Calculated properties

crystal  functional  remark  result
InGaP2(001) [zincblende (100)] deposited on CuBr(100), lattice match 2  r²SCAN+rVV10 with dielectric-dependent hybrid r²SCAN band edges  not checked against measurements  VBO (film − the substrate) -0.05 eV; CBO (film − the substrate) -0.83 eV
film of WSi2 on CdS(000-1)  r²SCAN with HSE06 band edges  this method failed a lab check: a barrier's change between two contacts on one III–V crystal; this method failed a lab check: a barrier's change between two nitrides or other such compounds on Si or Ge  n-type SBH 0.27 eV; p-type SBH 1.89 eV